## Hg2BiBr in R-3m
DFT (PBEsol) results
N(E) within ~0.2 eV of E_F: 0.476 states/eV per atom
mean Fermi velocity ⟨v_F⟩: 5.747 10⁵ m/s

## CeSi in Pnma, -3% uniaxial strain along [010]
DFT (PBE) results
N(E) within ~0.2 eV of E_F: 2.752 states/eV per atom
near-E_F spin polarization: 52.29 %
largest atomic spin magnetic moment: 0.631 μ_B
ΔE vs. the undeformed cell: 6.567 meV atom⁻¹
uniaxial tensile stress (negative in compression): -3.062 GPa